DFT results

polar orthorhombic (Pca21) ZrO2 with Sc on 6.25% of the cation sites and compensating vacancies on 1.56% of the O sites ((111) thin film, in-plane biaxial strain +3%, one Zr30Sc2O63 quasirandom supercell, homogeneous ferroelectric switching with the path passing through the tetragonal polymorph) was studied in r2SCAN+rVV10 (remark: the polar phase is strongly distorted; the tetragonal structure is distorted), where its volume per cation site (at the transition state) equals 34.81 Å³ and its computed band gap (at the transition state) equals 4.13 eV.

wurtzite Al0.67Sc0.33N with Be on 6.25% of the cation sites and compensating vacancies on 2.08% of the N sites (0 GPa, one Al29Sc16Be3N47 quasirandom supercell, spatially uniform +P to −P switching through P6_3/mmc) was studied in r2SCAN+rVV10, where its volume per cation site (at the transition state) equals 21.83 Å³, its c/a ratio (at the transition state) equals 1.295 and its computed band gap (at the transition state) equals 1.01 eV.

Sr-doped tetragonal (P42/nmc) HfO2 with Sr on 3.12% of cation sites and compensating vacancies on 1.56% of O sites (stress-free, Hf31SrO63 SQS supercell, one configuration) was studied in r2SCAN+rVV10 (remark: the tetragonal cell is distorted, and is tetragonal only on average), where its volume per cation site equals 33.41 Å³.

Within r2SCAN+rVV10, wurtzite AlN with Gd on 8.33% of the cation sites ((0001) film at +3% biaxial strain, one quasi-random Al44Gd4N48 cell, uniform polarization reversal through the layered hexagonal structure) (remark: 4f levels left out) is found to have a volume per cation site (at the transition state) of 20.25 Å³, a c/a ratio (at the transition state) of 1.345 and a computed band gap (at the transition state) of 2.91 eV.

Within r2SCAN+rVV10, tetragonal ZrO2 (P42/nmc) (in-plane lattice fixed to the polar phase's (011) plane at +1% biaxial strain, most stable orientation of this phase) is found to have a volume per cation site of 34.34 Å³ and a mean in-plane stress (positive if tensile) of 4.3 GPa.

polar orthorhombic (Pca21) HfO2 with Ti on 6.25% of the cation sites ((111) film with ε_xx = ε_yy = +3% in the film plane, one Hf30Ti2O64 SQS supercell, homogeneous reversal via space group Pbcm, O atoms traversing the cation planes) was studied in r2SCAN+rVV10, where its volume per cation site (at the transition state) equals 33.37 Å³ and its computed band gap (at the transition state) equals 3.33 eV.

non-polar orthorhombic (Pbcn) HfO2 with Ce on 6.25% of the cation sites (clamped to the polar phase's (111) plane at +2% biaxial strain, in its own lowest orientation, one quasi-random Hf30Ce2O64 cell) was studied in r2SCAN+rVV10, where its volume per cation site equals 36.22 Å³ and its mean in-plane stress (positive if tensile) equals 2.5 GPa.

polar orthorhombic (Pca21) Hf0.5Zr0.5O2 with Si on 6.25% of the cation sites ((111) film at -2% biaxial strain, one quasi-random Hf15Zr15Si2O64 cell) was studied in r2SCAN+rVV10, where its volume per cation site equals 32.76 Å³, its mean polar displacement of the anions from their fluorite sites equals 0.221 Å and its mean in-plane stress (positive if tensile) equals -6.6 GPa.

Within r2SCAN+rVV10, rock salt AlN with In on 33.3% of the cation sites (stress-free, one quasi-random Al32In16N48 cell) is found to have a volume per cation site of 19.63 Å³.

Within r2SCAN+rVV10, zinc and silicon co-doped GaN, hexagonal BN-like polymorph with planarity enforced, 4.17% and 4.17% of cation sites respectively (stress-free, Ga44Zn2Si2N48 SQS supercell, one configuration) is found to have a volume per cation site of 22.03 Å³ and a c/a ratio of 1.424.

Within r2SCAN+rVV10, wurtzite AlN containing 41.7 at.% scandium relative to total cations (film orientation (0001), -3% biaxial strain, single quasi-random Al28Sc20N48 supercell, lowest unconstrained path located for switching 48 formula units) is found to have a volume per cation site (at the transition state) of 23.73 Å³, a c/a ratio (at the transition state) of 1.659 and a computed band gap (at the transition state) of 3.58 eV.

yttrium-doped Hf0.5Zr0.5O2, antipolar orthorhombic phase (Pbca), 6.25% of cation sites doped, 1.56% of oxygen sites vacant as compensation (coherent with the (001) plane of the polar phase at -1% biaxial strain, in its own most stable orientation, one SQS supercell (Hf15Zr15Y2O63)) was studied in r2SCAN+rVV10, where its volume per cation site equals 33.35 Å³ and its mean in-plane stress (positive if tensile) equals -3.1 GPa.

vacancy-compensated N-doped tetragonal HfO2 (P42/nmc), with N on 9.38% of anion sites and vacancies on 4.69% of O sites (no applied stress or strain, modeled with a Hf32O55N6 cell) was studied in r2SCAN+rVV10, where its volume per cation site equals 32.69 Å³.

Ca/Si co-substituted wurtzite AlN with cation-site fractions of 8.33% Ca and 8.33% Si ((0001) thin film, in-plane biaxial strain +1%, one Al40Ca4Si4N48 quasirandom supercell, homogeneous ferroelectric switching along the path through the planar h-BN-like configuration) was studied in r2SCAN+rVV10, where its volume per cation site (at the transition state) equals 19.22 Å³, its c/a ratio (at the transition state) equals 1.391 and its computed band gap (at the transition state) equals 3.54 eV.

polar orthorhombic (Pca21) Hf0.5Zr0.5O2 with Ga on 6.25% of the cation sites and compensating vacancies on 1.56% of the O sites ((111) film with ε_xx = ε_yy = -1% in the film plane, one Hf15Zr15Ga2O63 SQS supercell, homogeneous reversal via space group Pbcm, O atoms traversing the cation planes) was studied in r2SCAN+rVV10, where its volume per cation site (at the transition state) equals 32.40 Å³ and its computed band gap (at the transition state) equals 3.80 eV.

Within r2SCAN+rVV10, wurtzite Ga0.75Sc0.25N with La on 2.08% of the cation sites (stress-free, one quasi-random Ga35Sc12LaN48 cell) is found to have a volume per cation site of 24.32 Å³, a c/a ratio of 1.588 and a mean internal parameter u of 0.3838.